Simulation summary

compound & symmetry & case & functional & remark & result \\
\hline
Na adatom defect in free-standing monolayer WS$_2$ (2H phase) & - & - & HSE06 hybrid DFT & a carrier spreads over the cell; such sites, shapes and spins missed their lab check & total spin moment, charge state 0 1 μ_B; d$_{min}$(Na–S) in charge state 0 2.77 Å; height of the Na atom above the outermost atomic plane (q = 0) 2.05 Å; Bader charge of the Na atom in charge state 0 0.90 e \\
isolated Ga⁰–Rh⁰ atom pair & - & lowest electronic state found, relative to the separated-atom limit & scalar-relativistic r2SCAN & not checked against measurements & interatomic potential at 0.3 Å 8751.7 eV; interatomic potential at 0.35 Å 5863.4 eV; interatomic potential at 0.4 Å 4068.7 eV; interatomic potential at 0.45 Å 2934.4 eV; interatomic potential at 0.5 Å 2123.3 eV; interatomic potential at 0.6 Å 1108.4 eV \\
reaction Al(CH3CH(CH2)CH3)Cl2* → Al(CH3CH(CH2)CH3)Cl* + Cl* on Al3Sc(111) & - & - & non-spin-polarized r2SCAN+rVV10//rev-vdW-DF2 in VASP & the same calculation in rev-vdW-DF2 missed its lab check; these minima needn't be the lowest & E$_a$ (forward, from the last local minimum before the TS) 0.119 eV; reverse activation energy relative to the adjacent product-side local minimum 0.378 eV \\
ZrClI + Cl⁻ channel of DEA to gaseous ZrCl$_2$I & - & - & r2SCAN-D4//ωB97X-D3(BJ) & not checked against measurements & reaction threshold energy from thermochemistry at 0 K 1.69 eV \\
α-Ga$_2$O$_3$ & R$\bar{3}$c, no. 167 & Si interstitial & r2SCAN meta-GGA & - & nearest-neighbour distance d$_{NN}$ of Si (neighbour: O), charge +4 1.79 Å; nearest-neighbour distance d$_{NN}$ of Si (neighbour: O), charge +2 1.65 Å \\
OSG network (SiCOH) of composition Si$_{30}$C$_{10}$O$_{55}$H$_{30}$ with a third as many CH3 groups as silicon atoms & - & one He atom & r2SCAN+rVV10 & not checked against measurements; the glass is a bond-switching model; in some cells the top is approximate, as no saddle converged, or what the saddle joins is unconfirmed & median permeation activation energy E$_P$ (5 cells, maximum along the most favorable pathway through the glass, measured from the free gas) 0.11 eV; ZPE-corrected permeation barrier (highest point on the lowest-barrier path through the glass, relative to the free gas, median of 5 cells) 0.14 eV; median diffusion barrier over 5 cells (highest point on the lowest-barrier path through the glass, relative to the lowest-energy site) 0.15 eV; E$_{diff}$ incl. ZPE (top of easiest path through the glass vs. lowest site, median of 5 cells) 0.17 eV \\
isolated Al⁰–Mn⁰ atom pair & - & lowest state identified, spin-unrestricted SCF & scalar-relativistic r2SCAN & - & total spin squared ⟨S²⟩ at an interatomic distance of 1.6 Å 6.25; total spin squared ⟨S²⟩ at an interatomic distance of 1.8 Å 6.53; total spin squared ⟨S²⟩ at an interatomic distance of 2 Å 6.84; total spin squared ⟨S²⟩ at an interatomic distance of 2.2 Å 7.09 \\
3C-SiC:Sb (F-43m, 1.56% of C sites, [Sb] = 7.6×10²⁰ cm⁻³) & - & neutral dopants arranged periodically, fixed undoped r2SCAN cell, without spin-orbit interaction & r2SCAN meta-GGA & not checked against measurements & electron–dopant scattering potential (rms matrix element × cell volume) for states 1.44 Å⁻¹ apart and 0.00 eV from the band edge 140 eV Å³ \\
polar Pca2₁ phase of Hf$_{0.5}$Zr$_{0.5}$O$_2$ with 3.12 cat.% Mg and compensating vacancies on 1.56% of O sites & - & uniform cation-plane-crossing switching path through Pbcm (oxygen crosses), (001) film, ε$_{biax}$ = -2%, one quasirandom Zr$_{16}$Hf$_{15}$MgO$_{63}$ cell & r2SCAN+rVV10 & - & mean anion displacement relative to the cations 0.690 Å; effective charge of an anion over its travel -1.95 e \\
gas-phase dissociative ionization e⁻ + SiH2(NMe2) → SiH(NMe2) + H⁺ + 2 e⁻ & - & - & ωB97M-V//ωB97X-D3(BJ) & not checked against measurements & reaction threshold energy from thermochemistry at 0 K 15.49 eV \\
amorphous Al$_2$O$_3$ with 7.2 OH per 100 Å² of surface & - & bis(tert-butylimido)bis(dimethylamido)molybdenum adsorbed on a full inhibitor layer of bis(dimethylamino)dimethylsilane (bound by SiMe2(NMe2)2 + H* → SiC4H12N* + C2H7N; 1.8 per nm²), less one molecule per cell,, 1.11 nm² supercell & transition-state theory on HSE06-D3(BJ)//r2SCAN+rVV10 & not checked against measurements; crowded by its periodic images; it binds more strongly between the inhibitors; one patch of a glass that a learned potential made; rates may be too high at low temperature; the slab has a lower form; with estimated vibrations & Arrhenius activation energy E$_a$,des for desorption of the intact molecule, T = 250 °C 1.25 eV; common logarithm of k$_{des}$ in s⁻¹ for the molecularly adsorbed species leaving intact at 150 °C 4.8; common logarithm of k$_{des}$ in s⁻¹ for the molecularly adsorbed species leaving intact at 250 °C 7.7; common logarithm of k$_{des}$ in s⁻¹ for the molecularly adsorbed species leaving intact at 350 °C 9.6 \\
gaseous CuF(dmap) & - & name: (1-dimethylamino-2-propoxo)fluorocopper & PBE0-D3(BJ)//ωB97X-D3(BJ) & not checked against measurements; a ground state's spin is unsure; the ion is at best metastable & adiabatic ionisation energy 8.43 eV \\